First-principles data

crystal, space group, theory, imaginary part of the interband dielectric function at 3 eV, imaginary part of the interband dielectric function at 5 eV
Au1 Rh1 Sr2, "Amm2, orthorhombic", DFT-r2SCAN, 9.8, 3.5